Computed values

G₀W₀@r2SCAN gives CuAu-type In₀.₅Ga₀.₅As a calculated excess of the least direct gap over the band gap by G0W0, before the exciton of 0.00 eV.

G₀W₀@r2SCAN predicts that AlYN₂ (Pmc2₁, no. 26) has a calculated excess of the least direct gap over the band gap by G0W0, before the exciton of 0.66 eV.

G₀W₀@r2SCAN predicts that ordered In₀.₅Ga₀.₅N (I-42d, no. 122) has a calculated excess of the least direct gap over the band gap by G0W0, before the exciton of 0.00 eV.

G₀W₀@r2SCAN predicts that Sr2Ta2O7 (Cmcm) has a calculated excess of the least direct gap over the band gap by G0W0, before the exciton of 0.02 eV.